formula  symmetry  theory  remark  alloy formation enthalpy from the C2/m parent compounds LiH3O2 and LiH3S2 [meV atom⁻¹]
LiH3SO  C2/m  r²SCAN+D3(BJ)  doubtful: the cell and its end members may not have kept one structure  77.76